Relaxed structures from a DFT study of interstitial Na at the Te core of the 30° Shockley partial in CdTe (F-43m)

They can include metastable forms and reference structures, such as a clean host or a free molecule. Learned potentials proposed many of the starting structures, and made any amorphous part.

The defect in the dipole's cell (Cd288NaTe288, charge +1), relaxed in r2SCAN:
577
Lattice="24.8616 -22.7179 1.0841 23.4425 22.7179 -1.3517 0 0 18.5481" pbc="T T T"
Cd 33.169 11.853 -0.665
Te 30.508 10.88 -0.552
Cd 17.092 11.768 -0.558
Te 17.125 14.627 -0.555
Te 27.878 7.084 -0.46
Cd 22.472 7.984 -0.456
Cd 30.534 8.055 -0.532
Te 22.471 10.831 -0.494
Cd 25.148 11.794 -0.492
Te 25.175 14.635 -0.466
Cd 19.819 15.558 -0.476
Cd 27.851 15.609 -0.507
Cd 27.95 4.253 -0.365
Te 19.883 18.408 -0.393
Te 27.907 18.444 -0.421
Cd 22.579 19.372 -0.373
Te 30.878 -0.508 -0.134
Cd 25.524 0.465 -0.141
Cd 33.487 0.519 -0.133
Te 15.055 -0.843 0.022
Cd 17.565 0.349 -0.018
Te 20.364 -4.263 0.147
Cd 23.025 -3.318 0.068
Cd 31.104 -3.347 0.105
Te 36.621 -4.205 0.2
Cd 36.599 -7.088 0.317
Te 17.768 -8.051 0.363
Cd 15.085 -3.608 0.419
Cd 12.393 -7.12 0.621
Cd 39.331 -3.382 0.605
Te 9.718 -8.049 0.736
Te 12.367 -4.314 0.714
Cd 7.144 -3.288 0.851
Te 39.592 -0.505 0.908
Te 47.593 -0.501 0.852
Cd 44.946 0.466 0.915
Te 7.261 -0.45 0.962
Cd 4.615 0.498 1.079
Te 4.868 3.333 1.32
Cd 7.573 4.272 1.336
Cd 39.95 4.375 1.322
Te 7.645 7.118 1.433
Te 39.927 7.176 1.407
Cd 37.233 0.76 1.566
Te 13.107 3.139 1.572
Te 37.248 3.514 1.635
Cd 10.348 8.009 1.558
Cd 34.533 8.125 1.627
Te 34.527 10.934 1.645
Cd 13.067 11.8 1.636
Te 15.759 7.027 1.719
Cd 15.769 4.169 1.768
Te 31.895 7.114 1.783
Cd 18.443 7.974 1.814
Te 18.442 10.828 1.764
Te 26.498 10.861 1.826
Cd 21.125 11.772 1.822
Cd 29.167 11.828 1.772
Te 21.156 14.62 1.842
Te 29.176 14.658 1.807
Te 21.244 3.291 1.911
Cd 31.931 4.294 1.865
Te 23.849 7.074 1.868
Cd 26.52 8.026 1.856
Cd 23.84 15.579 1.855
Te 23.9 18.421 1.938
Cd 26.585 19.399 1.904
Te 29.305 3.293 1.96
Cd 23.916 4.238 1.953
Te 26.878 -0.491 2.188
Te 34.869 -0.5 2.198
Cd 13.7 0.232 2.196
Cd 21.561 0.473 2.201
Cd 29.525 0.469 2.169
Te 18.93 -0.499 2.315
Cd 24.399 -18.447 2.441
Te 24.387 -4.259 2.391
Te 32.496 -4.262 2.439
Cd 27.055 -3.325 2.374
Te 21.715 -19.424 2.515
Te 24.47 -15.611 2.529
Cd 27.154 -14.657 2.498
Te 27.176 -11.815 2.525
Cd 29.86 -10.881 2.536
Te 29.852 -8.033 2.494
Cd 24.458 -7.094 2.489
Cd 32.538 -7.123 2.546
Cd 35.185 -3.368 2.482
Cd 19.04 -3.327 2.48
Cd 19.175 -14.627 2.624
Te 35.242 -11.849 2.614
Cd 21.824 -10.863 2.575
Te 21.787 -8.035 2.555
Te 19.148 -11.81 2.674
Te 37.946 -8.047 2.65
Cd 16.446 -7.181 2.729
Te 16.431 -4.371 2.748
Cd 40.645 -7.154 2.846
Cd 13.768 -10.867 2.853
Te 13.753 -8.054 2.92
Te 40.699 -4.288 2.921
Cd 43.415 -3.369 3.011
Cd 8.406 -7.087 3.069
Cd 11.121 -3.298 3.087
Te 8.44 -4.265 3.156
Te 43.592 -0.52 3.221
Cd 40.983 0.514 3.233
Cd 8.577 0.532 3.275
Te 3.279 -0.476 3.388
Te 11.194 -0.487 3.35
Cd 0.627 0.477 3.445
Te 8.937 3.342 3.648
Te 41.181 3.316 3.625
Cd 38.587 8.109 3.741
Cd 11.685 4.177 3.851
Te 11.703 7.038 3.868
Te 35.899 7.211 3.936
Cd 35.853 4.416 3.968
Cd 14.399 7.957 4.036
Te 14.406 10.827 3.962
Cd 33.176 11.864 3.973
Te 17.207 3.273 4.117
Te 19.813 7.065 4.144
Cd 30.538 8.059 4.104
Te 22.476 10.848 4.145
Te 30.516 10.884 4.084
Cd 17.091 11.763 4.08
Cd 25.153 11.801 4.147
Te 17.124 14.622 4.082
Cd 27.847 15.609 4.133
Te 33.282 3.321 4.191
Cd 19.881 4.221 4.228
Te 27.881 7.087 4.175
Cd 22.491 8.006 4.186
Te 25.171 14.64 4.172
Cd 19.818 15.554 4.161
Te 19.88 18.405 4.244
Te 27.895 18.443 4.215
Te 25.295 3.298 4.283
Cd 27.949 4.257 4.268
Cd 22.576 19.369 4.262
Te 22.902 -0.486 4.525
Te 30.876 -0.504 4.504
Cd 25.547 0.474 4.503
Cd 33.486 0.518 4.505
Cd 17.559 0.477 4.609
Cd 28.403 -18.442 4.73
Te 28.424 -4.261 4.704
Cd 23.044 -3.319 4.713
Cd 31.101 -3.343 4.741
Te 14.936 -0.512 4.689
Te 25.711 -19.407 4.753
Cd 20.426 -18.438 4.84
Te 28.486 -15.6 4.812
Cd 31.179 -14.664 4.843
Cd 25.831 -10.873 4.842
Te 25.808 -8.034 4.811
Cd 28.485 -7.104 4.805
Te 20.391 -4.273 4.8
Te 36.621 -4.206 4.836
Te 20.469 -15.611 4.937
Cd 23.149 -14.651 4.852
Te 23.153 -11.818 4.891
Te 31.211 -11.814 4.856
Cd 33.908 -10.907 4.935
Te 33.915 -8.04 4.872
Cd 20.447 -7.098 4.884
Cd 17.812 -10.9 5.016
Te 17.796 -8.086 5.038
Cd 36.597 -7.09 4.953
Cd 15.033 -3.309 5.007
Te 15.122 -11.798 5.159
Cd 39.331 -3.383 5.241
Cd 12.421 -7.111 5.262
Te 9.736 -8.037 5.376
Te 12.403 -4.301 5.38
Cd 7.134 -3.295 5.485
Te 39.594 -0.506 5.546
Te 47.585 -0.504 5.485
Cd 44.94 0.464 5.549
Te 7.252 -0.458 5.592
Cd 4.612 0.5 5.717
Cd 12.437 0.305 5.864
Te 4.88 3.332 5.955
Cd 7.6 4.253 5.988
Cd 39.951 4.376 5.961
Te 39.927 7.177 6.048
Te 13.029 3.166 6.142
Te 7.658 7.104 6.073
Cd 37.236 0.76 6.205
Cd 10.378 7.959 6.211
Te 37.249 3.514 6.274
Cd 34.534 8.129 6.264
Te 34.532 10.938 6.282
Cd 13.061 11.797 6.266
Cd 15.745 4.078 6.414
Te 15.736 6.97 6.359
Te 31.896 7.117 6.421
Te 18.432 10.812 6.403
Cd 29.171 11.828 6.409
Te 29.176 14.656 6.443
Cd 31.931 4.297 6.502
Te 23.861 7.078 6.506
Cd 18.408 7.952 6.452
Cd 26.529 8.029 6.494
Te 26.502 10.863 6.463
Cd 21.114 11.764 6.462
Te 21.15 14.614 6.48
Cd 23.833 15.575 6.494
Cd 26.577 19.395 6.542
Te 21.272 3.297 6.561
Te 29.304 3.296 6.595
Cd 23.938 4.241 6.597
Te 23.893 18.417 6.576
Te 26.883 -0.489 6.836
Te 34.871 -0.498 6.835
Cd 21.544 0.472 6.822
Cd 29.529 0.473 6.812
Te 18.911 -0.488 6.912
Te 24.394 -4.259 7.04
Cd 27.061 -3.323 7.017
Te 21.71 -19.426 7.149
Cd 24.392 -18.446 7.074
Cd 27.15 -14.654 7.13
Te 29.851 -8.03 7.127
Cd 24.462 -7.094 7.133
Te 32.496 -4.257 7.073
Cd 35.186 -3.366 7.118
Cd 19.009 -3.318 7.097
Te 24.468 -15.611 7.163
Te 27.174 -11.813 7.158
Cd 21.827 -10.861 7.217
Cd 29.857 -10.878 7.167
Te 21.792 -8.034 7.205
Cd 32.536 -7.116 7.174
Cd 19.177 -14.631 7.27
Te 35.247 -11.884 7.254
Te 19.154 -11.815 7.332
Te 37.944 -8.05 7.285
Cd 16.429 -7.1 7.333
Te 16.377 -4.293 7.309
Cd 13.774 -10.862 7.49
Cd 40.643 -7.155 7.481
Te 13.762 -8.051 7.563
Te 40.699 -4.289 7.558
Cd 43.415 -3.369 7.649
Cd 8.404 -7.086 7.704
Cd 11.08 -3.226 7.687
Te 8.424 -4.268 7.793
Te 43.596 -0.52 7.861
Cd 8.639 0.42 7.912
Cd 40.986 0.512 7.871
Te 3.262 -0.479 8.017
Cd 0.613 0.478 8.078
Te 11.224 -0.496 8.198
Te 8.925 3.277 8.298
Te 41.183 3.315 8.263
Cd 38.589 8.118 8.38
Cd 11.69 4.043 8.475
Te 11.705 6.954 8.526
Cd 35.853 4.422 8.605
Te 35.901 7.217 8.574
Cd 14.372 7.954 8.647
Te 14.4 10.824 8.592
Cd 33.179 11.867 8.61
Cd 30.541 8.061 8.743
Te 30.518 10.886 8.722
Cd 17.086 11.762 8.712
Te 17.122 14.623 8.718
Te 17.199 3.226 8.76
Te 33.282 3.325 8.829
Te 19.812 7.057 8.772
Te 27.885 7.088 8.815
Cd 22.489 8.001 8.817
Te 22.476 10.845 8.78
Cd 25.153 11.8 8.782
Te 25.171 14.638 8.809
Cd 19.816 15.556 8.798
Cd 27.847 15.607 8.767
Te 25.303 3.298 8.928
Cd 19.853 4.208 8.853
Cd 27.956 4.257 8.909
Te 19.881 18.407 8.882
Te 27.889 18.441 8.853
Cd 22.578 19.371 8.903
Te 14.872 -0.56 9.007
Te 30.881 -0.504 9.144
Cd 25.527 0.471 9.141
Cd 33.49 0.522 9.143
Te 22.877 -0.481 9.16
Cd 17.46 0.373 9.218
Te 28.43 -4.262 9.344
Cd 23.026 -3.313 9.347
Te 25.704 -19.407 9.385
Cd 28.395 -18.441 9.35
Te 28.481 -15.598 9.444
Cd 28.492 -7.105 9.444
Te 20.367 -4.254 9.428
Cd 31.106 -3.343 9.381
Cd 20.429 -18.446 9.479
Cd 23.154 -14.655 9.491
Cd 31.173 -14.659 9.463
Te 23.16 -11.822 9.529
Te 31.209 -11.809 9.486
Cd 25.837 -10.876 9.481
Cd 33.902 -10.891 9.546
Te 25.816 -8.037 9.45
Te 33.913 -8.028 9.501
Cd 20.434 -7.081 9.521
Te 36.622 -4.204 9.472
Te 20.476 -15.62 9.576
Cd 17.802 -10.854 9.647
Cd 36.599 -7.088 9.586
Te 17.77 -8.035 9.655
Cd 15.055 -3.255 9.652
Te 15.123 -11.788 9.8
Cd 12.418 -7.09 9.893
Cd 39.332 -3.383 9.878
Te 9.739 -8.036 10.009
Te 12.41 -4.292 9.973
Cd 7.124 -3.29 10.122
Te 47.595 -0.502 10.131
Te 7.201 -0.455 10.229
Te 39.594 -0.505 10.183
Cd 44.947 0.462 10.191
Cd 4.568 0.502 10.351
Te 4.852 3.334 10.587
Cd 7.56 4.265 10.574
Cd 39.952 4.376 10.597
Te 7.645 7.114 10.697
Te 39.929 7.177 10.684
Cd 37.237 0.761 10.842
Te 13.126 3.175 10.838
Cd 10.349 8.017 10.779
Te 37.25 3.515 10.91
Cd 34.535 8.134 10.902
Te 34.532 10.945 10.922
Cd 13.066 11.804 10.895
Cd 15.774 4.199 11.007
Te 15.762 7.054 10.984
Te 18.444 10.841 11.038
Cd 29.173 11.833 11.044
Cd 31.932 4.299 11.141
Te 23.858 7.078 11.142
Te 31.898 7.12 11.06
Cd 18.447 7.988 11.079
Cd 26.527 8.031 11.13
Te 26.504 10.866 11.099
Cd 21.129 11.78 11.096
Te 21.157 14.627 11.117
Te 29.181 14.663 11.079
Cd 23.842 15.583 11.132
Te 21.264 3.3 11.192
Te 29.306 3.297 11.237
Cd 23.932 4.24 11.233
Te 23.901 18.424 11.216
Cd 26.586 19.401 11.184
Cd 13.707 0.327 11.338
Cd 29.526 0.473 11.446
Te 18.871 -0.485 11.544
Te 26.88 -0.49 11.467
Te 34.872 -0.499 11.473
Cd 21.513 0.475 11.458
Cd 24.398 -18.447 11.713
Te 24.39 -4.26 11.667
Te 32.499 -4.262 11.712
Cd 19.018 -3.312 11.749
Cd 27.057 -3.323 11.651
Te 21.715 -19.428 11.789
Te 24.473 -15.612 11.803
Cd 27.157 -14.658 11.769
Te 27.179 -11.816 11.798
Cd 21.828 -10.861 11.849
Cd 29.863 -10.881 11.805
Te 21.792 -8.033 11.83
Te 29.855 -8.033 11.767
Cd 24.462 -7.094 11.765
Cd 32.54 -7.123 11.816
Cd 35.188 -3.367 11.756
Cd 19.177 -14.627 11.899
Te 19.153 -11.811 11.947
Te 35.239 -11.843 11.874
Te 37.946 -8.043 11.92
Cd 16.419 -7.083 11.975
Te 16.372 -4.266 11.95
Cd 13.773 -10.85 12.13
Cd 40.646 -7.152 12.118
Te 13.755 -8.037 12.2
Te 40.7 -4.287 12.195
Cd 8.409 -7.079 12.333
Cd 43.416 -3.369 12.287
Cd 11.115 -3.297 12.305
Te 8.434 -4.257 12.424
Te 11.151 -0.463 12.427
Te 43.595 -0.52 12.499
Cd 8.52 0.541 12.525
Cd 40.985 0.513 12.508
Te 3.277 -0.475 12.681
Cd 0.625 0.477 12.729
Te 41.183 3.316 12.899
Te 8.9 3.35 12.913
Cd 11.615 4.267 12.94
Cd 38.588 8.115 13.015
Te 11.683 7.101 13.13
Cd 35.854 4.419 13.241
Te 35.901 7.214 13.209
Te 14.404 10.854 13.232
Cd 33.178 11.879 13.247
Cd 14.39 7.989 13.28
Te 17.211 3.293 13.37
Te 19.818 7.076 13.412
Cd 30.539 8.065 13.38
Te 22.482 10.854 13.418
Te 30.519 10.892 13.359
Cd 17.095 11.774 13.352
Cd 25.159 11.807 13.419
Te 17.127 14.632 13.357
Te 25.179 14.646 13.446
Cd 19.821 15.559 13.437
Cd 27.856 15.616 13.405
Te 33.283 3.322 13.466
Cd 19.888 4.234 13.493
Cd 27.95 4.259 13.547
Te 27.883 7.09 13.452
Cd 22.499 8.012 13.456
Te 19.883 18.409 13.521
Te 27.911 18.451 13.491
Cd 22.58 19.371 13.541
Te 25.296 3.298 13.567
Te 22.877 -0.487 13.779
Te 30.878 -0.506 13.779
Cd 17.53 0.489 13.847
Cd 25.526 0.471 13.771
Cd 33.488 0.519 13.78
Te 14.875 -0.433 13.907
Te 25.708 -19.406 14.027
Cd 28.399 -18.44 14
Te 28.427 -4.263 13.979
Cd 23.032 -3.318 13.98
Cd 31.103 -3.344 14.015
Cd 20.428 -18.44 14.114
Te 28.487 -15.598 14.087
Cd 23.153 -14.653 14.126
Cd 31.18 -14.663 14.104
Te 31.212 -11.813 14.128
Cd 25.835 -10.875 14.116
Te 25.812 -8.036 14.086
Te 33.916 -8.038 14.144
Cd 28.489 -7.106 14.079
Te 20.375 -4.267 14.063
Te 36.622 -4.206 14.11
Te 20.473 -15.613 14.21
Te 23.157 -11.819 14.164
Cd 33.908 -10.904 14.199
Cd 20.444 -7.094 14.151
Cd 36.599 -7.09 14.224
Cd 15.015 -3.237 14.243
Cd 17.808 -10.88 14.273
Te 17.783 -8.062 14.265
Te 15.123 -11.792 14.434
Cd 12.418 -7.08 14.53
Cd 39.332 -3.383 14.515
Te 9.739 -8.021 14.648
Te 12.398 -4.261 14.625
Cd 7.149 -3.286 14.762
Te 39.594 -0.505 14.819
Te 47.589 -0.502 14.77
Cd 44.943 0.466 14.828
Te 7.288 -0.446 14.89
Cd 12.245 0.348 14.889
Cd 4.636 0.498 14.999
Te 4.875 3.334 15.229
Cd 39.953 4.376 15.234
Te 12.946 3.309 15.329
Cd 7.583 4.272 15.258
Te 7.65 7.118 15.348
Te 39.929 7.177 15.32
Cd 37.236 0.761 15.478
Te 37.25 3.515 15.547
Cd 10.358 7.992 15.48
Cd 34.533 8.129 15.536
Cd 13.063 11.807 15.542
Cd 15.726 4.188 15.59
Te 15.733 7.039 15.625
Te 34.529 10.939 15.554
Te 31.895 7.116 15.695
Cd 18.429 7.969 15.721
Te 18.438 10.825 15.677
Te 26.505 10.867 15.737
Cd 21.123 11.771 15.735
Cd 29.174 11.84 15.682
Te 29.19 14.671 15.716
Te 21.257 3.285 15.832
Cd 31.93 4.296 15.776
Te 23.855 7.075 15.781
Cd 26.525 8.032 15.769
Te 21.157 14.62 15.755
Cd 23.841 15.579 15.769
Cd 26.59 19.398 15.819
Te 29.304 3.294 15.872
Cd 23.926 4.238 15.876
Te 23.904 18.421 15.852
Te 26.875 -0.492 16.1
Te 34.872 -0.5 16.109
Cd 21.528 0.456 16.084
Cd 29.523 0.469 16.082
Te 18.884 -0.496 16.157
Te 24.388 -4.259 16.306
Te 32.498 -4.26 16.347
Cd 27.057 -3.326 16.288
Te 21.713 -19.425 16.425
Cd 24.396 -18.446 16.351
Te 24.47 -15.611 16.439
Cd 27.154 -14.655 16.406
Te 27.177 -11.814 16.434
Cd 29.86 -10.88 16.442
Te 29.853 -8.032 16.403
Cd 24.46 -7.095 16.403
Cd 35.187 -3.368 16.393
Cd 19.003 -3.33 16.372
Cd 19.177 -14.626 16.538
Te 35.244 -11.859 16.531
Cd 21.827 -10.862 16.487
Te 21.788 -8.034 16.471
Cd 32.539 -7.12 16.45
Te 16.366 -4.319 16.524
Te 19.151 -11.808 16.588
Te 37.945 -8.042 16.561
Cd 16.43 -7.131 16.577
Cd 13.769 -10.855 16.762
Te 13.751 -8.042 16.831
Cd 40.645 -7.151 16.756
Te 40.699 -4.285 16.833
Cd 43.415 -3.367 16.924
Cd 8.417 -7.055 16.976
Cd 11.137 -3.189 16.952
Te 8.469 -4.231 17.067
Te 43.594 -0.518 17.136
Cd 40.983 0.513 17.145
Cd 8.689 0.453 17.207
Te 3.284 -0.476 17.3
Te 11.323 -0.419 17.382
Cd 0.631 0.478 17.357
Na 14.044 1.611 17.492
Te 41.183 3.316 17.536
Te 8.915 3.308 17.575
Cd 11.639 4.161 17.746
Cd 38.587 8.115 17.65
Te 11.703 7.023 17.809
Te 35.899 7.214 17.845
Cd 35.853 4.419 17.877
Cd 14.388 7.976 17.947
Te 14.403 10.84 17.872
Te 17.122 3.193 17.997
Te 19.791 7.028 18.047
Te 33.282 3.322 18.101
Cd 19.826 4.176 18.116
Te 25.296 3.292 18.202
Te 22.872 -0.486 18.423
Cd 28.402 -18.442 18.635
Te 28.427 -4.264 18.615
Te 25.71 -19.406 18.663
Te 28.483 -15.599 18.722
Cd 31.171 -14.655 18.747
Te 25.812 -8.036 18.722
Cd 28.489 -7.107 18.717
Cd 20.428 -18.441 18.753
Te 20.473 -15.614 18.847
Cd 23.153 -14.653 18.764
Te 23.157 -11.82 18.801
Te 31.209 -11.807 18.766
Cd 25.835 -10.875 18.754
Cd 33.902 -10.89 18.836
Te 33.913 -8.028 18.781
Cd 20.431 -7.093 18.79
Cd 17.804 -10.869 18.911
Te 15.121 -11.791 19.067
